Calculated properties

With PBEsol ΔSCF on r²SCAN geometries, we obtain for a Zn atom occupying an Al lattice site (Zn_Al) in rhombohedral LaAlO3 (charge -1, atom: Al with 6 O at 1.83 to 1.92 Å, 3.8 Å from the defect) (remark: such values missed their lab check, which had only other elements) a ΔE_B(Al 2p) relative to the perfect crystal of -0.27 eV.
With LAK ΔSCF on r²SCAN geometries, we obtain for an Al atom (bonded to 3 O at 1.72 to 1.77 Å and 1 C at 1.89 Å; bonded to the added C; 2.8 Å into the amorphous Al2O3 from the electrode's outer plane) at C on O's site (0.9 Å outside the electrode's outer plane) in a stack of Mo(110)/a-Al2O3/Mo(110) (+6.2 O/nm²) (remark: atoms' shifts narrowly missed their lab check; one small model of the interface; the stack has a lower, rebuilt form; includes a wider rearrangement of the stack; atoms move off their sites; the shift's zero is unsure by a few tenths of an eV; the frozen core made Al's shifts 12% off in test molecules) an Al 2p core-level shift (CLS) referenced to the average binding energy 3 to 5.5 Å from the metal in amorphous Al2O3 with the defect absent of -1.87 eV.
With HSE06 ΔSCF, we obtain for an Al atom (bonded to 5 O at 1.77 to 1.91 Å; 1.7 Å from the defect's centre; 4.1 Å into the amorphous Al2O3 from the interface) at an O vacancy (charge +2; 2.6 Å into the amorphous Al2O3 from the interface) in a stack of amorphous Al2O3 on β-Ga2O3(-201) (remark: atoms' shifts narrowly missed their lab check; one small model of the interface; the glass has partly ordered; includes a wider rearrangement of the stack; the frozen core made Al's shifts 12% off in test molecules) an Al 2p XPS peak shift toward higher binding energy from the average position inside the amorphous Al2O3 before the defect is introduced of 0.91 eV.
Calculations on the Ge-Al pair (Ge_Ga–Al_Ga) in wurtzite GaN (charge +1, atom: Al with 4 N at 1.88 to 1.94 Å, part of the defect) with HSE06 ΔSCF on r²SCAN geometries (remark: such values missed their lab check, which had only other elements) yield an Al 2p XPS chemical shift vs. Al on the Ga site (q = 0) of 0.51 eV.
With PBEsol ΔSCF on r²SCAN geometries, we obtain for the O-Hf pair (O_N–Hf_Al) in wurtzite AlN (charge -2, atom: Al with 1 O at 1.88 Å and 3 N at 1.95 to 1.97 Å, 1.9 Å from the defect) (remark: such values missed their lab check, which had only other elements) a ΔE_B(Al 2p) relative to the perfect crystal of -1.36 eV.
Calculations on an Al atom (bonded to 5 O at 1.76 to 2.22 Å; 2.4 Å from the defect's centre; 4.2 Å into the amorphous Al2O3 from the interface) at an O vacancy (charge +2; 3.0 Å into the amorphous Al2O3 from the interface) in a stack of a-ZrO2-coated a-Al2O3 with HSE06 ΔSCF (remark: atoms' shifts narrowly missed their lab check; one small model of the interface; includes a wider rearrangement of the stack; the frozen core made Al's shifts 12% off in test molecules) yield an Al 2p XPS peak shift toward higher binding energy from the average position inside the amorphous Al2O3 before the defect is introduced of 0.65 eV.
With HSE06 ΔSCF, we obtain for an Al atom (bonded to 4 O at 1.82 to 2.04 Å and 1 Al at 2.78 Å; 1.6 Å from the defect's centre; 2.5 Å into the amorphous Al2O3 from the interface) at an O vacancy (charge 0; 2.8 Å into the amorphous Al2O3 from the interface) in a stack of Al2O3/Si(001) (remark: atoms' shifts narrowly missed their lab check; one small model of the interface; the frozen core made Al's shifts 12% off in test molecules) an Al 2p XPS peak shift toward higher binding energy from the average position inside the amorphous Al2O3 before the defect is introduced of -0.65 eV.
Calculations on an Al atom (bonded to 1 H at 1.62 Å and 4 O at 1.86 to 1.91 Å; bonded to the added H; 4.3 Å into the amorphous Al2O3 from the interface at the Ga face (0001) of GaN) at interstitial H (charge -1; 5.2 Å into the amorphous Al2O3 from the interface at the Ga face (0001) of GaN) in a stack of Al2O3/GaN(0001) interface with HSE06 ΔSCF (remark: atoms' shifts narrowly missed their lab check; one small model of the interface; the glass has partly ordered; atoms move off their sites; the frozen core made Al's shifts 12% off in test molecules) yield an Al 2p XPS peak shift toward higher binding energy from the average position inside the amorphous Al2O3 before the defect is introduced of -1.26 eV.
Calculations on a vanadium atom occupying a Si lattice site neighboring an Al atom occupying a Si lattice site in 4H-SiC in P6_3mc (4H polytype, charge 0, on the Si site with 4 C at 1.89 to 1.90 Å and the Si site with 4 C at 1.88 to 1.89 Å, atom: Al with 4 C at 1.96 to 2.03 Å, part of the defect) with PBEsol ΔSCF on r²SCAN geometries (remark: such values missed their lab check, which had only other elements) yield an Al 2p XPS chemical shift vs. Al on the Si site (q = -1) of 0.59 eV.
With HSE06 ΔSCF on r²SCAN geometries, we obtain for Al on Zn's site next to Al on Zn's site in zinc-blende ZnS in F-43m (charge 0, atom: Al with 4 S at 2.32 to 2.80 Å and 1 Al at 2.56 Å, part of the defect) (remark: such values missed their lab check, which had only other elements) an Al 2p XPS chemical shift vs. Al on the Zn site (q = +1) of -1.53 eV.
With HSE06 ΔSCF on r²SCAN geometries, we obtain for Al on Y's site next to a vacancy of O in cubic Y2O3 in Ia-3 (charge -2, on the Y site with 6 O at 2.25 to 2.33 Å, atom: Al with 2 O at 1.83 Å, part of the defect) (remark: such values missed their lab check, which had only other elements) an Al 2p XPS chemical shift vs. Al on the Y site (q = 0) of -2.52 eV.
With PBEsol ΔSCF on HSE06 geometries, we obtain for an Al atom (bonded to 4 O at 1.70 to 1.79 Å; 2.1 Å from the defect's centre; 0.2 Å into the amorphous InGaZnO4 from the interface) at an O vacancy (charge +2; 0.2 Å into the amorphous InGaZnO4 from the interface) in a stack of a-Al2O3-coated a-InGaZnO4 (remark: atoms' shifts narrowly missed their lab check; one small model of the interface; includes a wider rearrangement of the stack; the frozen core made Al's shifts 12% off in test molecules) a change in the same atom's Al 2p binding energy on introducing the defect of 0.01 eV, an initial-state Al 2p binding energy shift relative to the same atom in the defect-free structure of -0.06 eV and a final-state component of the Al 2p CLS vs. the same atom in the defect-free cell of 0.07 eV.
With r²SCAN ΔSCF, we obtain for the C-Al pair (C_B–Al_B) in h-BN in P6_3/mmc (at the measured lattice, charge +1, atom: Al with 4 N at 1.74 to 2.04 Å, part of the defect) (remark: such values missed their lab check, which had only other elements) an Al 2p XPS chemical shift vs. Al on the B site (q = 0) of 1.29 eV, an initial-state contribution to the Al 2p core-level shift relative to substitutional Al on the B site in charge state 0 of 1.30 eV and a final-state component of the Al 2p CLS (vs. Al_B with q = 0) of -0.01 eV.
With PBEsol ΔSCF on HSE06 geometries, we obtain for an Al atom (bonded to 4 O at 1.77 to 2.01 Å and 1 N at 2.01 Å; bonded to the added N; 0.1 Å into the amorphous InGa3Zn2O8 from the interface) at N on O's site with added H (charge 0; 1.0 Å into the amorphous InGa3Zn2O8 from the interface) in a stack of a-Al2O3-coated a-InGa3Zn2O8 (remark: atoms' shifts narrowly missed their lab check; one small model of the interface; the frozen core made Al's shifts 12% off in test molecules; includes this model's interface dipole) an Al 2p XPS peak shift toward higher binding energy from the average position inside the amorphous Al2O3 before the defect is introduced of -0.12 eV, an initial-state Al 2p CLS vs. the mean line of the defect-free a-Al2O3 interior of 0.15 eV and a core-hole screening part of the aluminum 2p XPS peak shift from the mean position inside the defect-free amorphous Al2O3 layer of -0.27 eV.
With HSE06 ΔSCF, we obtain for an Al atom (bonded to 4 N at 1.87 to 1.91 Å; 2.3 Å from the defect's centre; 0.9 Å into the Al0.25Ga0.75N from the interface at the N face (000-1) of GaN) at interstitial H (charge +1; 2.3 Å into the Al0.25Ga0.75N from the interface at the N face (000-1) of GaN) in a stack of epitaxial Al0.25Ga0.75N on GaN(0001) with no misfit strain relaxation (remark: atoms' shifts narrowly missed their lab check; one small model of the interface; the alloy is an ordered stand-in; the frozen core made Al's shifts 12% off in test molecules) a change in the same atom's Al 2p binding energy on introducing the defect of 0.39 eV.
With HSE06 ΔSCF, we obtain for an Al atom (bonded to 1 H at 1.69 Å and 4 O at 1.80 to 1.88 Å; bonded to the added H; 1.7 Å into the amorphous Al2O3 from the interface at the Ga face (0001) of Al0.25Ga0.75N) at interstitial H (charge -1; 0.3 Å into the amorphous Al2O3 from the interface at the Ga face (0001) of Al0.25Ga0.75N) in a stack of Al2O3 on Al0.25Ga0.75N(0001) (remark: atoms' shifts narrowly missed their lab check; one small model of the interface; the glass has partly ordered; the frozen core made Al's shifts 12% off in test molecules; includes this model's interface dipole) an Al 2p CLS vs. the mean BE in the defect-free Al0.25Ga0.75N interior of 0.05 eV.
With r²SCAN ΔSCF, we obtain for the Li-Al pair (Li_i–Al_Ga) in β-Ga2O3 (charge +1, on the Ga site with 6 O at 1.94 to 2.07 Å, atom: Al with 6 O at 1.87 to 1.99 Å, part of the defect) (remark: such values missed their lab check, which had only other elements) an Al 2p XPS chemical shift vs. Al on the Ga site (q = 0) of 0.40 eV, an initial-state contribution to the Al 2p core-level shift relative to substitutional Al on the Ga site in charge state 0 of 0.40 eV and a final-state component of the Al 2p CLS (vs. Al_Ga with q = 0) of 0.00 eV.
With PBEsol ΔSCF on HSE06 geometries, we obtain for an Al atom (bonded to 3 N at 1.87 to 1.88 Å and 1 Se at 2.38 Å; bonded to the added Se; 1.0 Å into the Al0.25Ga0.75N from the interface at the metal face (0001) of Al0.25Ga0.75N) at an N dangling bond (backed by two Si and one Al) with Se in place of the N (charge 0; 1.4 Å into the amorphous Si3N4 from the interface at the metal face (0001) of Al0.25Ga0.75N) in a stack of Si3N4/Al0.25Ga0.75N stack with interfaces on the polar Al0.25Ga0.75N faces (remark: atoms' shifts narrowly missed their lab check; one small model of the interface; the frozen core made Al's shifts 12% off in test molecules) an Al 2p CLS vs. the mean BE in the defect-free Al0.25Ga0.75N interior of -0.02 eV, an initial-state contribution to the Al 2p core-level shift relative to the mean line position inside defect-free Al0.25Ga0.75N of 0.13 eV and a final-state contribution to the Al 2p binding-energy shift relative to the mean line inside defect-free Al0.25Ga0.75N of -0.15 eV.